Computed values

1. SrLi₂AsH (100) surface (space group Cmcm), 6.3 Å film: HISS E_vac − E_CBM 2.21 eV
2. Bi3InSb2Te9 (space group Cm), sheet, 1 layer: r2SCAN+D3(BJ)+SOC (remark: doubtful) E_vac − E_CBM 4.77 eV
3. WInO4 (space group P21/c), (001) surface, 10.6 Å film: MS1 E_vac − E_CBM 4.54 eV
4. VMo₂Se₆ (space group Cm), 2D sheet, 1 layer: r2SCAN+rVV10 E_vac − E_CBM 5.34 eV
5. Sn₂HfS₆, 2D sheet: r2SCAN+rVV10 E_vac − E_CBM 5.78 eV
6. ScBiSb2Se6 (space group Cm), sheet, 1 layer: rVV10 (remark: doubtful) E_vac − E_CBM 4.62 eV
7. ordered LiNbSe₁.₅S₀.₅ (112̄0) surface (space group P3m1), 8.6 Å film: r²SCAN E_vac − E_CBM 4.31 eV
8. Na₂KSb (110) surface (space group Fm3̄m), 13.6 Å film: HISS E_vac − E_CBM 2.41 eV; vs lab value: Na2KSb (cubic, Fm-3m): electron affinity 1 eV (p-type photocathode)
9. Hg2SeTe (space group I-42d), (110) surface, 4.5 Å film: GGA-PBEsol E_vac − E_CBM 3.94 eV
10. ordered Cd₀.₈Hg₀.₂S₀.₈Te₀.₂ (010) surface (space group Cm), 6.3 Å film: DFT-LDA E_vac − E_CBM 4.22 eV
11. Ge₂Si (001) surface (space group P2/m), 9.7 Å film, hydrogen-capped: r²SCAN E_vac − E_CBM 3.55 eV
12. Zn₂SnCdTe₄ (100) surface (space group I4̄), 16.3 Å film: GGA-PBEsol E_vac − E_CBM 4.31 eV
13. ordered In₀.₄Ga₀.₆P (100) surface (space group I4̄m2), 4.0 Å film: vdW-DF3-opt2 E_vac − E_CBM 3.99 eV
14. InSc₂N₃ (010) surface (space group C2/c), 14.4 Å film: r2SCAN+rVV10 E_vac − E_CBM 3.64 eV
15. Bi₂BaO₆ (010) surface (space group Fddd), 6.1 Å film: r²SCAN E_vac − E_CBM 4.83 eV
16. YBr₃ (space group R3̄), 2D sheet, 1 layer: r2SCAN+D3(BJ) E_vac − E_CBM 3.30 eV
17. InAl2As3 (space group Cc), (010) surface, 6.2 Å film: r2SCAN+D4 E_vac − E_CBM 4.60 eV
18. LiBC (112̄0) surface (space group P6₃/mmc), 4.1 Å film: vdW-DF-cx E_vac − E_CBM 3.69 eV
19. IrAsTe (001) surface (space group P2₁/c), 12.4 Å film: DFT-LDA E_vac − E_CBM 4.71 eV
20. BiMgSrI (space group R3̄m), 2D sheet, 2 layers: SCAN E_vac − E_CBM 3.57 eV
21. Ga₃PAs₂ (100) surface (space group C2), 5.9 Å film: DFT-LDA E_vac − E_CBM 5.07 eV
22. TlBaAs (112̄0) surface (space group P3m1), 11.5 Å film: DFT-LDA E_vac − E_CBM 3.23 eV
23. InKSbH (112̄0) surface (space group R3m), 11.3 Å film: DFT-LDA E_vac − E_CBM 2.89 eV
24. ordered Hg₀.₅Zn₀.₅Se₀.₂₅Te₀.₇₅ (112̄0) surface (space group P3m1), 8.7 Å film: r²SCAN E_vac − E_CBM 4.09 eV